formula; space group; system; functional; remark; result
VZnAgSO₃; P1, #1; -; r2SCAN; -; "harmonic mean of the directional hole effective masses 1.537 m_0; G_Hill 11.81 GPa; VRH Young's modulus 32.46 GPa; highest Γ-point phonon frequency of the simulation cell 869.6 cm-1; ΔH_mix relative to AgZnVO₄ (I-4) and AgZnVS₄ (I-4) -28.88 meV/atom; Poisson's ratio ν_H in the Hill approximation 0.374"
Ga₄Ca₂Sr; Immm, #71; -; r2SCAN; -; theoretical band-gap energy 0.0 eV
Si₂CSn; Fmm2, #42; +3% biaxial strain in the (010) plane; HSE06; -; theoretical band-gap energy 0.3 eV
InCd₂KTe₃Se; Cm, #8; -; r2SCAN; -; mean atomic volume 35 Å³ per atom
caesium hexafluorozirconate; P-3m1, #164; on the lattice of Cs2TiF6; HSE06+BSE; -; "lowest direct exciton binding energy 3.271 eV; excitation energy of the lowest-lying bright excitonic state 6.173 eV; n(589 nm) with excitonic effects 1.647"
NaIn3P2Te2; P-4m2; -3% biaxial strain in the (001) plane, other dimensions held; HSE06; without LO-TO splitting; highest-frequency Γ mode without LO–TO splitting 337 cm-1
VMgO₃; Cmcm, #63; -3% uniaxial strain along [001], other dimensions held; PBEsol; -; frequency of the lowest Γ-point optical mode (negative values denote imaginary frequencies) 77.48 cm-1
CoPS4; C2/m; -; rVV10; without LO-TO splitting; highest-frequency Γ mode without LO–TO splitting 450 cm-1
AuSr₂Sb; Fm-3m, #225; -; LDA; -; "G_Hill 27.30 GPa; VRH Young's modulus 68.98 GPa; elastic stiffness c11 93.03 GPa; elastic stiffness c12 26.41 GPa; elastic stiffness c44 23.89 GPa"
Li₅H₄F; C2/m, #12; -; PBEsol; without LO-TO splitting; highest-frequency Γ mode without LO–TO splitting 1051 cm-1
ordered Ga₀.₂₅Al₀.₇₅P₀.₇₅Sb₀.₂₅; Pmm2, #25; on the lattice of GaAl3P3As; DD-r²SCANH; -; theoretical minimum direct energy gap 1.600 eV
BiAlNaH; P6₃mc, #186; -; GW (G0W0@HSE06); -; theoretical minimum direct energy gap 1.922 eV